With PBEsol, we obtain for Ba3HfSn2O9 [P-3m1] an orientationally averaged refractive index in the long-wavelength limit of 2.161 and a linear birefringence (e-ray index minus o-ray index) of -0.002.
With PBEsol, we obtain for Al6P5As [P-4m2] an orientationally averaged refractive index in the long-wavelength limit of 2.915.
With PBEsol, we obtain for YCuOTe [P4/nmm] an orientationally averaged refractive index in the long-wavelength limit of 3.097.
With PBEsol, we obtain for SrCaNI [R3m] an orientationally averaged refractive index in the long-wavelength limit of 2.408 and a linear birefringence (e-ray index minus o-ray index) of -0.005.
With PBEsol, we obtain for cadmium gallate [P-42m] an orientationally averaged refractive index in the long-wavelength limit of 2.005.
With r2SCAN, we obtain for CaMgTl2Br3Cl3 [P1] (remark: doubtful) an orientationally averaged refractive index in the long-wavelength limit of 1.895.
With PBEsol, we obtain for SrPbHf2O6 [Imm2] an orientationally averaged refractive index in the long-wavelength limit of 2.322.
Calculations on ScCu2GaO4 [P-3m1] with PBEsol yield an orientationally averaged refractive index in the long-wavelength limit of 2.462.
With PBEsol, we obtain for ZnAl6SnN8 [P-42m] an orientationally averaged refractive index in the long-wavelength limit of 2.329 and a linear birefringence (e-ray index minus o-ray index) of 0.036.
With PBEsol, we obtain for Al2Se2Te [I4_1md] an orientationally averaged refractive index in the long-wavelength limit of 2.512 and a linear birefringence (e-ray index minus o-ray index) of -0.080.
Calculations on MgAgCl3 [R-3] (+3% biaxial strain in the (0001) plane) with r²SCAN+D3(BJ)-ATM yield an orientationally averaged refractive index in the long-wavelength limit of 1.813 and a linear birefringence (e-ray index minus o-ray index) of -0.075.
Calculations on Ga4AlP5 [I-4] with PBEsol yield an orientationally averaged refractive index in the long-wavelength limit of 3.179 and a linear birefringence (e-ray index minus o-ray index) of -0.002.